Crystal	System	Functional	Normal kinetic energy of the Br atom at 16 fs [eV]	Normal kinetic energy of the Br atom at 34.28 fs [eV]	Normal kinetic energy of the Br atom at 52.32 fs [eV]	Normal kinetic energy of the Br atom at 80.14 fs [eV]	Normal kinetic energy of the Br atom at 111.94 fs [eV]	Normal kinetic energy of the Br atom at 147.71 fs [eV]
bare p(2×2) buckled-dimer (100) surface of silicon modified by adding 1.7 bromine atoms per square nanometer	recoil ejection of Br from the surface, kick along the outward normal to the Br atom, which has 1 Br-Si bond to the surface and is outermost, 1.18 nm² cell at 0 K, one trajectory after a recoil of 4.976 eV	r²SCAN molecular dynamics	4.13	2.94	2.05	1.21	0.88	0.71